Simulation summary

Task: estimate the r²SCAN with semicore states result for a Ga atom (bonded to 4 O at 1.80 to 1.93 Å) in low-density amorphous structure of InGaZnO4 at 5.53 grams per cubic centimetre (non-defective cell, melt-quench realization 7) (remark: such values missed their lab check; a learned potential made the glass).
Answer: quadrupole coupling C_Q of ⁷¹Ga 18.2 MHz